First-principles data

HSE predicts that O3SrTc [Cmc21, No. 36] has a net magnetization of 0.0 μ_B/atom.
r²SCAN+rVV10 gives ScAlZrSe5 [P-1] a net magnetization of 0.0 μ_B/atom.
r²SCAN gives Fe3Ru3Ag [Pmm2] (remark: the magnetic order is undecided) a net magnetization of 1.1 μ_B/atom.
r²SCAN+rVV10 gives Cu5S4Y [C2/m, No. 12] a net magnetization of 0.0 μ_B/atom.
r²SCAN+U gives IrO12Sc2Ti3 [P2, No. 3] a net magnetization of 0.0 μ_B/atom.
r²SCAN predicts that TlFeO2 [P-62c] has a net magnetization of 0.0 μ_B/atom.
r²SCAN+rVV10 predicts that alpha-selenium monobromide has a net magnetization of 0.0 μ_B/atom.
r²SCAN predicts that Cr3Ni3Pd [C2/m, No. 12] has a net magnetization of 0.1 μ_B/atom.